Simulation summary

compound  system  theory  remark  core-level O 1s binding energy (from the vacuum level of the adsorbate-free surface, calibrated to one measured line) [eV]  core-level O 1s binding-energy shift (relative to the substrate's own line) [eV]
F-terminated α-cristobalite SiO2(101) (4.9 F/nm²)  surface O atom (bonded to Si, and to O of the adsorbate; 2.5 Å below the adsorbate-free surface's top heavy atom) beside adsorbed atomic O, adsorbed at a surface density of 0.61 × 10¹⁴ per cm²  PBEsol ΔSCF on r2SCAN+rVV10 geometries  its lab check passed, but had no case like this; a bond of the surface opens; less sure, as electrons probably drifted into a level that the hole pulls down  540.27  1.34